- Mg-Ag-In compound MgAg₂In (Fm3̄m): r2SCAN+D3(BJ) density of states within about 0.4 eV of the Fermi level 0.222 states/eV per atom
- Sc-Au-Ag compound ScAuAg, slab model of the (100) surface, thickness ~9 Å, Pd replacing the outermost Ag atoms: mTASK work function 3.1 eV
- Ti₂Te₂P (R3̄m), two-dimensional crystal, 1 monolayer: PET-OMAD-S (machine-learned potential) (remark: doubtful: it includes the strain energy of another functional's geometry) formation energy -1.0 eV/atom
- (0 0 1)-oriented ordered Ta₀.₂Nb₀.₈ surface (I4/m), slab thickness = 4.9 Å: r2SCAN meta-GGA work function 3.7 eV
- Mg-Pd-Ag compound MgPd₅Ag₄ (P4/mmm): HSE06 hybrid DFT calculated band gap 0.0 eV
- Nb-Mo-Ru-Ag compound Nb₂MoRu₄Ag (P4/mmm), substitutional palladium on the silver site (Pd_Ag), substituted fraction x = 1/4: rev-vdW-DF2 (remark: doubtful: it includes the strain energy of another functional's geometry) substitution energy -0.7 eV
- MoSi2-type Au₂Al, substitutional lead on the aluminum site (Pb_Al), substituted fraction x = 1/9: AM05 density of states within about 0.4 eV of the Fermi level 0.281 states/eV per atom
- Ir-Ga-Al compound IrGaAl₄ (I4₁/amd): r2SCAN meta-GGA volume 17 Å³/atom
- La2Ni2GeSi (P4mm), Ga substituting for Si, 1 in 4: HSE06 hybrid DFT substitution energy 0.4 eV
- V-Mo compound VMo (Pmmn), (0 1 0) surface plane, slab thickness = 13.0 Å: HSE06 hybrid DFT (remark: doubtful: it includes the strain energy of another functional's geometry) surface energy 3.1 J/m2
- T′-La2CuO4 (I4/mmm), Re substituting for Cu, 1 in 5: SevenNet-0 (machine-learned potential) substitution energy -0.6 eV
- niobium palladium silicide (NbPdSi) (Pnma): DFT (PBEsol) density of states within about 0.4 eV of the Fermi level 0.569 states/eV per atom